crystal; space group; functional; density of states within about 0.4 eV of the Fermi energy [states/eV per atom]
monoclinic In3Ga3N4As2; Cm, No. 8; r2SCAN; 0.067
monoclinic Sc6PTe3Se2; C2/m, No. 12; HSEsol; 0.336